Calculated properties

[PBEsol+SOC] ScZrZn3, slab cut parallel to the (010) plane, film thickness ~13 Å, plane indexed on the ordered lattice: electronic DOS in a window of about ±0.2 eV centered on the Fermi energy = 0.901 states/eV per atom